Calculated properties

Calculations on hexagonal In3Ti3Sc (P63/m) with GGA-PBEsol yield an enthalpy of formation of -0.23 eV/atom.

With r2SCAN meta-GGA, we obtain for Cd substituting for Y in SrYCuS3 (Cmcm) (1 in 6) an a-axis length of 3.920 Å, a cell length b of 13.04 Å, a unit-cell parameter c of 10.25 Å, a mean dopant–neighbour distance over the 6 closest atoms of 2.744 Å and a relative change in volume per atom of 0.121 %.

Calculations on zinc incorporated on the aluminum sublattice in tetragonal Al2PdFe (P4/mmm) (1 out of 16) with PET-MAD-S 1.6 (machine-learned potential) yield an energy of substitution of 1.23 eV.

With OFR2, we obtain for Re substituting for Ti in TiCu2Al (Fm-3m) (1 in 8) a density of states within about 0.4 eV of the Fermi energy of 0.524 states/eV per atom.

With GGA-PBEsol, we obtain for BaNb6ZnO9 (I212121) (far pair) (remark: doubtful) a pair binding energy (negative = bound) of 0.112 eV.

With HISS, we obtain for cubic Ga3RuY (Pm-3m) a density of states within about 0.4 eV of the Fermi energy of 0.309 states/eV per atom.

With HSE06 hybrid DFT, we obtain for hexagonal InPdPtLa(10-10) surface (P63mc) (slab thickness = 4.0 Å) a computed electronic band gap of 0.00 eV.

With PET-OMat-S (machine-learned potential), we obtain for the (11-20) surface of AgInSe2 (P3m1) (4.3 Å film) a specific surface energy of 0.13 J m-2.

With HSE06 hybrid DFT, we obtain for gold incorporated on the palladium sublattice (site 1 of 4) in trigonal Al9Pd13 (P-3m1) (1 out of 26) a density of states within about 0.4 eV of the Fermi energy of 0.229 states/eV per atom.

Calculations on neutral sulfur on the tin site in rhombohedral PtSn3S8 (R-3m) (periodic cell with 24 atoms) with rev-vdW-DF2 yield a computed widest band gap in the vicinity of the Fermi level of 0.661 eV and a computed energy gap between occupied and unoccupied states of 0.661 eV.

With r2SCAN+rVV10, we obtain for orthorhombic HgCdOSe(1 0 0) surface (Pca21) (slab thickness = 6.7 Å) (remark: doubtful: it includes the strain energy of another functional's geometry) a specific surface energy of 0.49 J m-2.

With r2SCAN+SOC, we obtain for lutetium incorporated on the lanthanum sublattice in tetragonal Bi2AuLa (P4/nmm) (1 out of 8) a density of states within about 0.4 eV of the Fermi energy of 0.355 states/eV per atom.

Calculations on neutral phosphorus on the ruthenium site in orthorhombic FeRuP2 (Pmc21) (32-atom supercell, referenced to the pure elements) with r2SCAN meta-GGA (remark: doubtful) yield a defect formation energy of 3.72 eV.

Calculations on the neutral lithium interstitial in orthorhombic B5N4P (Imm2) (70-atom supercell, referenced to the pure elements) with PET-MAD-S 1.6+D3(BJ) (machine-learned potential) (remark: doubtful: the cell isn't fully relaxed) yield a defect formation energy of 3.56 eV.

Calculations on nitrogen incorporated on the oxygen sublattice (site 3 of 3) in tetragonal Ti2LaKO6 (P4/mmm) (N doping level: 16.7%) with SCAN (remark: doubtful: the cell isn't fully relaxed) yield a computed widest band gap in the vicinity of the Fermi level of 1.032 eV and a computed energy gap between occupied and unoccupied states of 0.000 eV.

With GGA-PBEsol, we obtain for tetragonal Ga3FeSc4(1 1 0) surface (P4/mmm) (slab thickness = 11.3 Å) an E_vac − E_F of 3.88 eV.

Calculations on hexagonal Zn3Ni2IrLa3 (P-62m) with SevenNet-0 (machine-learned potential) yield an enthalpy of formation of -0.48 eV/atom.

Calculations on a neutral vacancy on the niobium sublattice (site 1 of 3) in orthorhombic Nb5Ge (Cmmm) (germanium-rich, 24 atoms/cell) with GGA-PBEsol yield a defect formation energy of 1.39 eV.

With GGA-PBEsol, we obtain for rhombohedral AcNaTe2 (R-3m) a cell volume per atom of 35.6 Å³ per atom.

Calculations on orthorhombic Cr5Ta (Cmmm) with HSE12s yield a computed electronic band gap of 0.00 eV.

Calculations on trigonal Sn7Ti10(10-11) surface (P-31m) (slab thickness = 8.7 Å) with GGA-PBEsol yield an E_vac − E_F of 3.86 eV.

Calculations on tetragonal Sc2YN3(1 0 0) surface (P4/nmm) (slab thickness = 9.8 Å) with HSE06 hybrid DFT yield a mean nearest-neighbor separation of 2.164 Å, a slab thickness between the outermost nuclei of 8.338 Å and a shortest nearest-neighbor distance of 2.052 Å.

Calculations on neutral sodium on the rubidium site in tetragonal ordered Cs0.5Rb0.5NaSe (P4mm) (24-atom supercell, referenced to the pure elements) with r2SCAN meta-GGA yield a defect formation energy of 0.70 eV.

With r2SCAN meta-GGA, we obtain for a neutral vacancy on the phosphorus sublattice (site 2 of 5) in rhombohedral ordered GaP0.625As0.375 (R3m) (48-atom supercell, referenced to the pure elements) a defect formation energy of 3.92 eV.